CuSrF4 [I41/a] | SevenNet-l3i5 (machine-learned potential) | c44 19.67 GPa | Poisson's ratio (Hill) 0.342 | polycrystalline longitudinal sound velocity 4.543 km s⁻¹ | v_t (polycrystal) 2.224 km s⁻¹ | Debye temperature from elastic constants 301.5 K
GaV3Mn2S8 [R-3m] | r²SCAN (remark: not the ground state) | c44 27.36 GPa | largest atomic spin magnetic moment 4.282 μB | Poisson's ratio (Hill) 0.357 | polycrystalline longitudinal sound velocity 5.754 km s⁻¹ | v_t (polycrystal) 2.713 km s⁻¹ | Debye temperature from elastic constants 341.0 K
AlCoTi2 [I4/mmm] | EAM (force field) (remark: doubtful: it relaxed to a cell whose proportions differ from the given one's by over 8%) | c44 58.72 GPa | Poisson's ratio (Hill) 0.364 | polycrystalline longitudinal sound velocity 5.738 km s⁻¹ | v_t (polycrystal) 2.657 km s⁻¹ | Debye temperature from elastic constants 355.4 K
La3Sb2Te [P-3m1] | MACE-MPA-0 (machine-learned potential) | c44 42.44 GPa | Poisson's ratio (Hill) 0.267 | polycrystalline longitudinal sound velocity 3.709 km s⁻¹ | v_t (polycrystal) 2.090 km s⁻¹ | Debye temperature from elastic constants 211.8 K
Sc2NiVO6 [R3] | MACE-MPA-0 (machine-learned potential) | c44 61.60 GPa | Poisson's ratio (Hill) 0.342 | polycrystalline longitudinal sound velocity 7.667 km s⁻¹ | v_t (polycrystal) 3.755 km s⁻¹ | Debye temperature from elastic constants 563.0 K
CoFeCr10 [I4/mmm] | SevenNet-0 (machine-learned potential) | c44 4.44 GPa | Poisson's ratio (Hill) 0.456
AgK5As2 [R-3m] | PET-OMat-S+D3(BJ) (machine-learned potential) | c44 5.25 GPa | Poisson's ratio (Hill) 0.303 | polycrystalline longitudinal sound velocity 3.276 km s⁻¹ | v_t (polycrystal) 1.743 km s⁻¹ | Debye temperature from elastic constants 183.8 K
IrMn4Ta5 [P4/mmm] | PBEsol | c44 87.32 GPa | Poisson's ratio (Hill) 0.331 | polycrystalline longitudinal sound velocity 5.100 km s⁻¹ | v_t (polycrystal) 2.564 km s⁻¹ | Debye temperature from elastic constants 353.1 K
ordered MnSe0.2Te0.8 [I-4m2] | HSE06 (remark: not the ground state) | c44 17.99 GPa | largest atomic spin magnetic moment 4.710 μB | Poisson's ratio (Hill) 0.361 | polycrystalline longitudinal sound velocity 3.646 km s⁻¹ | v_t (polycrystal) 1.702 km s⁻¹ | Debye temperature from elastic constants 180.4 K
Rh6Hf7 [R-3m] | MACE-MPA-0 (machine-learned potential) | c44 32.22 GPa | Poisson's ratio (Hill) 0.343 | polycrystalline longitudinal sound velocity 4.127 km s⁻¹ | v_t (polycrystal) 2.019 km s⁻¹ | Debye temperature from elastic constants 257.9 K
Cu2AuGeTe4 [I-42m] | PET-MAD-S 1.6 (machine-learned potential) | c44 30.06 GPa | Poisson's ratio (Hill) 0.341 | polycrystalline longitudinal sound velocity 3.473 km s⁻¹ | v_t (polycrystal) 1.707 km s⁻¹ | Debye temperature from elastic constants 189.1 K
Ge7SSe5Te [R3m] | PET-OMAD-S (machine-learned potential) | c44 37.81 GPa | Poisson's ratio (Hill) 0.253 | polycrystalline longitudinal sound velocity 3.673 km s⁻¹ | v_t (polycrystal) 2.112 km s⁻¹ | Debye temperature from elastic constants 248.5 K
AgEuTeF [P4/nmm] | r²SCAN | c44 27.19 GPa | largest atomic spin magnetic moment 6.583 μB | Poisson's ratio (Hill) 0.310 | polycrystalline longitudinal sound velocity 3.353 km s⁻¹ | v_t (polycrystal) 1.761 km s⁻¹ | Debye temperature from elastic constants 208.7 K
CrHfCN [P3m1] | MACE-MPA-0 (machine-learned potential) (remark: not the ground state) | c44 40.10 GPa | Poisson's ratio (Hill) 0.326 | polycrystalline longitudinal sound velocity 5.660 km s⁻¹ | v_t (polycrystal) 2.874 km s⁻¹ | Debye temperature from elastic constants 436.4 K
In2Lu2La2O [I4/mmm] | MACE-MPA-0 (machine-learned potential) | c44 20.37 GPa | Poisson's ratio (Hill) 0.286 | polycrystalline longitudinal sound velocity 3.498 km s⁻¹ | v_t (polycrystal) 1.916 km s⁻¹ | Debye temperature from elastic constants 214.0 K
FeMn2Nb [P4/mmm] | SevenNet-0 (machine-learned potential) | c44 52.20 GPa | Poisson's ratio (Hill) 0.376 | polycrystalline longitudinal sound velocity 5.781 km s⁻¹ | v_t (polycrystal) 2.573 km s⁻¹ | Debye temperature from elastic constants 371.4 K
Ta2PtO6 [P42/mnm] | PET-OMat-S (machine-learned potential) | c44 52.15 GPa | Poisson's ratio (Hill) 0.344 | polycrystalline longitudinal sound velocity 5.282 km s⁻¹ | v_t (polycrystal) 2.578 km s⁻¹ | Debye temperature from elastic constants 371.4 K
Ga4Au3AgO8 [R-3m] | MACE-MPA-0 (machine-learned potential) | c44 29.13 GPa | Poisson's ratio (Hill) 0.331 | polycrystalline longitudinal sound velocity 4.606 km s⁻¹ | v_t (polycrystal) 2.313 km s⁻¹ | Debye temperature from elastic constants 331.5 K
SnInTi4C2 [P-6m2] | PET-OMAD-S (machine-learned potential) | c44 85.07 GPa | Poisson's ratio (Hill) 0.226 | polycrystalline longitudinal sound velocity 6.225 km s⁻¹ | v_t (polycrystal) 3.702 km s⁻¹ | Debye temperature from elastic constants 499.3 K
AuRu3Hf8 [P4/mmm] | r²SCAN | c44 82.43 GPa | Poisson's ratio (Hill) 0.281 | polycrystalline longitudinal sound velocity 4.266 km s⁻¹ | v_t (polycrystal) 2.355 km s⁻¹ | Debye temperature from elastic constants 293.2 K
CuNiBa6 [P-31c] | PET-OMat-S (machine-learned potential) | c44 6.40 GPa | Poisson's ratio (Hill) 0.265 | polycrystalline longitudinal sound velocity 2.300 km s⁻¹ | v_t (polycrystal) 1.301 km s⁻¹ | Debye temperature from elastic constants 117.0 K
MnRb3Cl5 [I4/mcm] | r²SCAN | c44 12.22 GPa | largest atomic spin magnetic moment 4.379 μB | Poisson's ratio (Hill) 0.257 | polycrystalline longitudinal sound velocity 3.028 km s⁻¹ | v_t (polycrystal) 1.732 km s⁻¹ | Debye temperature from elastic constants 182.2 K
TaCr4Al3 [P4/mmm] | PET-OMat-S (machine-learned potential) | c44 92.56 GPa | Poisson's ratio (Hill) 0.261 | polycrystalline longitudinal sound velocity 5.956 km s⁻¹ | v_t (polycrystal) 3.388 km s⁻¹ | Debye temperature from elastic constants 462.1 K
ordered AlAs0.8Sb0.2 [R-3m] | PET-OMAD-S (machine-learned potential) | c44 42.01 GPa | Poisson's ratio (Hill) 0.296 | polycrystalline longitudinal sound velocity 4.996 km s⁻¹ | v_t (polycrystal) 2.687 km s⁻¹ | Debye temperature from elastic constants 334.7 K